Q: What does r2SCAN+rVV10 give for C10H11CoNO8 in P21?
A: The hole effective mass along a is 6.2 m_e.

Q: What does r2SCAN+rVV10 give for C4H7LiO2 in P21/c?
A: The hole effective mass along b is 20 m_e and the m<sub>h</sub>* (4° from c) is 21 m_e.

Q: What does r2SCAN+rVV10 give for AlTeBr in P2<sub>1</sub>/c?
A: The hole effective mass along a direction 6° from [10−1] is 0.60 m_e, the hole effective mass along a direction 4° from [101] is 1.7 m_e and the hole effective mass along b is 3.1 m_e.

Q: What does r2SCAN+U give for BaLaCoO<sub>4</sub> in P2<sub>1</sub>2<sub>1</sub>2<sub>1</sub>?
A: The hole effective mass along the c axis is 12 m_e, the hole effective mass along a is 12 m_e and the hole effective mass along b is 14 m_e.

Task: estimate the r2SCAN meta-GGA result for Na<sub>2</sub>UMo<sub>2</sub>O<sub>10</sub> in P2<sub>1</sub>2<sub>1</sub>2<sub>1</sub>.
Answer: hole effective mass along a 2.2 m_e and hole effective mass along the c axis 4.5 m_e

Q: What does r2SCAN+U give for Sr<sub>3</sub>CoIrO<sub>6</sub> in C2/c?
A: The hole mass 16° off the bc-plane normal is 2.8 m_e, the hole effective mass along b is 5.5 m_e and the m<sub>h</sub>* (16° from c) is 6.7 m_e.

Q: What does r2SCAN meta-GGA give for Na<sub>4</sub>SeO<sub>5</sub> in I4?
A: The hole effective mass m<sub>h</sub>* in the (001) plane is 18 m_e and the hole effective mass along the c axis is 32 m_e.

Q: What does r2SCAN+U give for V<sub>4</sub>O<sub>5</sub>F<sub>7</sub> in P1?
A: The hole effective mass along a direction 25° from [1−11] is 9.6 m_e and the hole effective mass along a direction 13° from [110] is 39 m_e.

Q: What does r2SCAN meta-GGA give for Li<sub>3</sub>Y(BO<sub>3</sub>)<sub>2</sub> in P2<sub>1</sub>/c?
A: The [10−1] hole mass is 2.2 m_e, the hole effective mass along b is 6.2 m_e and the hole effective mass along a direction 10° from [101] is 9.2 m_e.

Q: What does r2SCAN+U give for Cs<sub>3</sub>MoF<sub>8</sub> in I-42m?
A: The hole effective mass m<sub>h</sub>* in the (001) plane is 24 m_e.

Q: What does r2SCAN+rVV10 give for SrCaMgSbAs in Cmc2<sub>1</sub>?
A: The hole effective mass along the c axis is 0.76 m_e, the hole effective mass along a is 0.80 m_e and the hole effective mass along b is 1.9 m_e.

Task: estimate the r2SCAN+U result for GeV(BO3)2 in R-3.
Answer: hole effective mass m<sub>h</sub>* in the (001) plane 15 m_e

Q: What does r2SCAN+U+rVV10 give for NaTlMoBr<sub>6</sub> in P-31c?
A: The hole effective mass m<sub>h</sub>* in the (001) plane is 2.6 m_e and the hole effective mass along the c axis is 6.3 m_e.

Q: What does r2SCAN meta-GGA give for MgScGaS<sub>4</sub> in Pnma?
A: The hole effective mass along a is 0.66 m_e, the hole effective mass along b is 1.4 m_e and the hole effective mass along the c axis is 1.7 m_e.

Task: estimate the r2SCAN meta-GGA result for Ti(IO<sub>3</sub>)<sub>4</sub> in P-1.
Answer: hole effective mass along a direction 2° from [111] 1.6 m_e, hole effective mass along a direction 5° from [01−1] 3.1 m_e and hole mass 21° off the bc-plane normal 4.3 m_e

Task: estimate the r2SCAN meta-GGA result for YScCmSbO<sub>7</sub> in Imma.
Answer: hole effective mass along a 1.5 m_e, hole effective mass along the c axis 31 m_e and hole effective mass along b 39 m_e

Q: What does r2SCAN+rVV10 give for C30H32N2 in P-1?
A: The m<sub>h</sub>* (14° from a) is 4.4 m_e and the hole effective mass at 14° from the b axis is 15 m_e.

Task: estimate the r2SCAN+U result for Ra<sub>3</sub>Mn<sub>2</sub>O<sub>8</sub> in R-3m.
Answer: hole effective mass m<sub>h</sub>* in the (001) plane 7.2 m_e and hole effective mass along the c axis 14 m_e

Task: estimate the r2SCAN+rVV10 result for UCa2Na3Te6 in C2/m, No. 12.
Answer: hole effective mass along a direction 13° from [101] 2.2 m_e, hole effective mass along a direction 14° from [10−1] 3.2 m_e and hole effective mass along b 3.4 m_e

Q: What does r2SCAN+rVV10 give for BaYCuTe2S in Cmcm?
A: The hole effective mass along a is 0.29 m_e, the hole effective mass along b is 0.69 m_e and the hole effective mass along the c axis is 2.1 m_e.

Task: estimate the r2SCAN meta-GGA result for LiGd2OsO6 in P21/c.
Answer: m<sub>h</sub>* (14° from c) 4.8 m_e, hole effective mass along b 18 m_e and hole mass 14° off the bc-plane normal 29 m_e

Task: estimate the r2SCAN meta-GGA result for PbBe<sub>2</sub>(PO<sub>4</sub>)<sub>2</sub> in P2<sub>1</sub>/c.
Answer: hole effective mass along b 5.3 m_e, hole effective mass along a direction 3° from [101] 7.5 m_e and hole effective mass along a direction 6° from [10−1] 25 m_e

Task: estimate the r2SCAN+rVV10 result for LaAgSn<sub>2</sub>Se<sub>4</sub> in P2/m.
Answer: hole effective mass along b 0.28 m_e, m<sub>h</sub> at 16° to the (001) plane normal 0.30 m_e and m<sub>h</sub>* (16° from a) 0.68 m_e

Task: estimate the r2SCAN+rVV10 result for C<sub>6</sub>H<sub>7</sub>CdI<sub>2</sub>NO in P-1.
Answer: hole effective mass at 22° from the normal to the ac plane 0.84 m_e, hole effective mass along a direction 8° from [1−11] 5.5 m_e and hole effective mass along a direction 16° from [10−1] 40 m_e

Q: What does r2SCAN+rVV10 give for ZnTe in P-3m1?
A: The hole effective mass m<sub>h</sub>* in the (001) plane is 0.62 m_e and the hole effective mass along the c axis is 1.8 m_e.
As measured, ZnTe (phase not stated) has a hole mass of 0.6 m_e (300 K, zincblende and wurtzite not distinguished). As measured, ZnTe (zinc blende, F-43m) has a hole mass of 0.6 m_e (single value).

Q: What does r2SCAN meta-GGA give for K<sub>2</sub>Hf(AsO<sub>4</sub>)<sub>2</sub> in P-3?
A: The hole effective mass m<sub>h</sub>* in the (001) plane is 14 m_e and the hole effective mass along the c axis is 7.2 m_e.

Q: What does r2SCAN+rVV10 give for Rb<sub>3</sub>NaAu<sub>2</sub>Sb<sub>2</sub> in Pm?
A: The m<sub>h</sub> at 20° to the (001) plane normal is 1.7 m_e, the hole effective mass along b is 2.1 m_e and the m<sub>h</sub>* (20° from a) is 3.5 m_e.

Task: estimate the r2SCAN meta-GGA result for TlFeTiS<sub>3</sub> in P-1.
Answer: m<sub>h</sub> at 9° to the (001) plane normal 3.2 m_e, hole effective mass along a direction 13° from [1−10] 7.0 m_e and [110] hole mass 46 m_e

Task: estimate the r2SCAN+rVV10 result for C<sub>11</sub>H<sub>9</sub>N<sub>5</sub>O<sub>6</sub> in P-1.
Answer: hole effective mass along b 2.8 m_e and m<sub>h</sub>* (10° from c) 30 m_e

Q: What does r2SCAN+rVV10 give for Cs<sub>3</sub>KAg<sub>2</sub>H<sub>6</sub> in P-3m1?
A: The hole effective mass m<sub>h</sub>* in the (001) plane is 1.0 m_e and the hole effective mass along the c axis is 1.1 m_e.

Q: What does r2SCAN meta-GGA give for CsCoC<sub>4</sub>O<sub>4</sub> in I-4?
A: The hole effective mass m<sub>h</sub>* in the (001) plane is 6.8 m_e and the hole effective mass along the c axis is 9.3 m_e.

Task: estimate the r2SCAN+U result for PbCrReO<sub>6</sub> in P312.
Answer: hole effective mass m<sub>h</sub>* in the (001) plane 0.73 m_e and hole effective mass along the c axis 0.57 m_e